Calculated properties

Fe14CoPb [Cmmm] | WC | electronic density of states near the Fermi level (within about 0.4 eV) 0.947 states/eV per atom | spin polarization near the Fermi level -1.90 % | max. atomic spin moment ms 2.303 μB
PdGe4 [P3_121] | r2SCAN+rVV10 (remark: doubtful: the average over energy may be far from the value at the Fermi level itself, and can even change the other way) | electronic density of states near the Fermi level (within about 0.4 eV) 0.319 states/eV per atom
Sn3Si3C4Ge2 [P3m1] | LDA | electronic density of states near the Fermi level (within about 0.4 eV) 0.139 states/eV per atom
ZrCo6Ge4Si2 [P-6m2], (0001)-plane biaxial strain: +3% | LDA | electronic density of states near the Fermi level (within about 0.4 eV) 0.724 states/eV per atom
ScNbMnFe [P4_2/mmc] | r2SCAN | electronic density of states near the Fermi level (within about 0.4 eV) 0.939 states/eV per atom | spin polarization near the Fermi level -27.30 % | max. atomic spin moment ms 2.390 μB | relative energy E_rel (reference: F-43m ordering) 0.000 meV/atom
NbMoTi4Si2C8 [Pm] | HSEsol | electronic density of states near the Fermi level (within about 0.4 eV) 0.224 states/eV per atom
WMo2IrO8 [P2/m] | optB88-vdW+U | electronic density of states near the Fermi level (within about 0.4 eV) 0.438 states/eV per atom
TiVPt2Se8 [P2/m], on the lattice of ZrVPt2Se8 | r2SCAN+rVV10 | electronic density of states near the Fermi level (within about 0.4 eV) 0.381 states/eV per atom | spin polarization near the Fermi level 35.01 % | max. atomic spin moment ms 1.545 μB
Mo2FePt9 [P4/mmm], on the lattice of Cr2FePt9 | PBEsol (remark: doubtful) | electronic density of states near the Fermi level (within about 0.4 eV) 1.054 states/eV per atom | spin polarization near the Fermi level -34.00 % | Hill-averaged shear modulus GH 122.6 GPa | Hill Young's modulus EH 326.0 GPa | C11 430.1 GPa | C12 266.0 GPa
Nb8Co4SnSb3 [Cm] | r2SCAN+SOC | electronic density of states near the Fermi level (within about 0.4 eV) 0.709 states/eV per atom
TiRhCoCd [F-43m] | LDA | electronic density of states near the Fermi level (within about 0.4 eV) 0.486 states/eV per atom
Mo4SnSTe9 [Cm] | rVV10 | electronic density of states near the Fermi level (within about 0.4 eV) 0.442 states/eV per atom